Within r2SCAN meta-GGA, Cs₃TlCl₄ (R3m) is found to have a highest hole effective mass in any crystal direction of 0.928 m₀, an energy separation between the highest and second-highest valence bands at the VBM k-point of 1.30 eV, a mean effective mass m* of the heavier charge carrier of 1.25 m₀ and an electron–hole mass asymmetry (larger mean mass divided by smaller) of 1.35.

BaIn2Se4 (Pnma) was studied in r2SCAN+rVV10, where its highest hole effective mass in any crystal direction equals 3.55 m₀, its energy separation between the highest and second-highest valence bands at the VBM k-point equals 0.00 eV, its smallest splitting between the lowest and next conduction bands near the conduction band minimum equals 0.30 eV, its minimum VB1–VB2 splitting over states near the VBM equals 0.00 eV, its absolute CBM offset between spin channels equals 0.00 eV and its depth of the highest opposite-spin valence state below the valence band maximum equals 0.00 eV.

CdSnP₂ (Pna2₁) was studied in r2SCAN meta-GGA, where its highest hole effective mass in any crystal direction equals 1.10 m₀, its energy separation between the highest and second-highest valence bands at the VBM k-point equals 0.07 eV, its smallest splitting between the lowest and next conduction bands near the conduction band minimum equals 0.41 eV, its minimum VB1–VB2 splitting over states near the VBM equals 0.01 eV and its mean effective mass m* of the heavier charge carrier equals 0.56 m₀.

Within r2SCAN meta-GGA, Ba₂TiPoO₆ (Fm3̄m) is found to have a highest hole effective mass in any crystal direction of 0.43 m₀, an energy separation between the highest and second-highest valence bands at the VBM k-point of 1.59 eV, a smallest splitting between the lowest and next conduction bands near the conduction band minimum of 0.10 eV and a minimum VB1–VB2 splitting over states near the VBM of 1.42 eV.